DFT results

hcp zinc / PBEsol / unit cell dimension a 2.607 angstrom / ρ_calc 7.644 g/cm³ / nearest-neighbor distance averaged over all atoms 2.607 angstrom / avg. distance from Zn to its 12 NNs 2.725 angstrom [observed: a = 2.66, c = 4.95 Å (hcp), density = 7.133 g/cm³ (at STP)]
IrRu₅ [R32], cobalt replacing iridium (CoIr), site fraction 1/4 / r2SCAN / unit cell dimension a 4.684 angstrom / cell parameter along the c axis 12.80 angstrom / average distance from the dopant site to its 12 nearest neighbors 2.649 angstrom / volume change per atom -1.117 %
ζ-Nb₄C₃, boron replacing carbon (BC) (site 2 of 2), site fraction 1/12 / PBEsol / unit cell dimension a 3.125 angstrom / cell parameter along the c axis 30.53 angstrom / average distance from the dopant site to its 6 nearest neighbors 2.258 angstrom / volume change per atom 0.520 %
MoCuNaN₂ [P4̄m2] / PBE / unit cell dimension a 3.610 angstrom / cell parameter along the c axis 5.664 angstrom / ρ_calc 4.735 g/cm³ / nearest-neighbor distance averaged over all atoms 2.162 angstrom / avg. distance from Na to its 6 NNs 2.666 angstrom
ordered Mg₀.₅Cd₀.₅Te [R3m], indium replacing magnesium (InMg), biaxial ε∥ = -2% in (0001) ({111} in cubic indices), 1/7 substitution / PBEsol / unit cell dimension a 4.487 angstrom / cell parameter along the c axis 23.03 angstrom / average distance from the dopant site to its 4 nearest neighbors 2.900 angstrom / volume change per atom 1.311 %
rhombohedral aluminum carbide [R3̄m] / PBE / unit cell dimension a 3.358 angstrom / cell parameter along the c axis 25.15 angstrom [observed: a = 3.33, c = 24.89 Å (9R, X-ray diffraction)]
RbBr [P4/mmm], Se substituting for Br, under +1% of biaxial strain in the (001) plane, 25% Se / LDA / unit cell dimension a 4.007 angstrom / cell parameter along the c axis 3.930 angstrom / average distance from the dopant site to its 8 nearest neighbors 3.448 angstrom / volume change per atom -0.616 %
Ge2PBr, Si substituting for P in a sheet, under +2% of biaxial strain in its plane, 1 in 8 / PBEsol / unit cell dimension a 3.805 angstrom / b-axis lattice constant 4.505 angstrom / z_max − z_min of the atomic positions 8.454 angstrom / average distance from the dopant site to its 4 nearest neighbors 2.455 angstrom / relative change in area per atom 0.000 %
TiPbCl₆ [R3] / PBE+D3(BJ) / unit cell dimension a 6.779 angstrom / cell parameter along the c axis 16.41 angstrom / ρ_calc 3.570 g/cm³ / nearest-neighbor distance averaged over all atoms 2.416 angstrom / mean layer spacing 5.469 angstrom
Ni₂Co₃Si₁₀ [P1̄], copper replacing nickel (CuNi), site fraction 1/4 / LDA / unit cell dimension a 3.748 angstrom / b-axis lattice constant 6.505 angstrom / cell parameter along the c axis 8.375 angstrom / average distance from the dopant site to its 8 nearest neighbors 2.354 angstrom / volume change per atom 0.769 %
SnGe₂O₆ [C2/c], gallium replacing tin (GaSn), site fraction 1/4 / r2SCAN / unit cell dimension a 10.04 angstrom / b-axis lattice constant 8.971 angstrom / cell parameter along the c axis 5.595 angstrom / average distance from the dopant site to its 6 nearest neighbors 1.993 angstrom / volume change per atom -0.861 %
4H-cadmium iodide [P6₃mc], tellurium replacing iodine (TeI) (site 1 of 2), site fraction 1/16 / PBE+D3(BJ) / unit cell dimension a 4.218 angstrom / cell parameter along the c axis 13.66 angstrom / average distance from the dopant site to its 3 nearest neighbors 2.914 angstrom / volume change per atom -0.974 %